Q: What does r²SCAN+rVV10 give for ScCa2LiTe4 (space group P2/m, no. 10)?
A: The valence-band separation Ev1 − Ev2 is 0.00 eV.

Q: What does r²SCAN shifted to the HSE06 gap give for HfAt2O7 (space group Cmcm)?
A: The refractive index in the long-wavelength limit is 2.20, the high-frequency relative permittivity is 4.83, the refractive index n (λ = 589 nm) is 2.28, the optical birefringence (λ → ∞) is 0.334, the birefringence at a wavelength of 589 nm is 0.395 and the Abbe number (νd) is 19.

Q: What does DFT-r2SCAN give for Bi2Sr2O5 (space group P21/c, no. 14)?
A: The band gap pressure coefficient is -36.8 meV/GPa, the theoretical hydrostatic deformation potential of the gap (dE_g/dlnV) is 1.94 eV, the theoretical change in the smallest direct energy gap per unit volumetric strain is 0.80 eV and the bulk modulus is 52.7 GPa.

Q: What does DFT-r2SCAN give for GaZn2Ca2 (space group C2/c, no. 15)?
A: The optical dielectric constant (real part, 633 nm) is -13 and the Im(ε) at 633 nm is 16.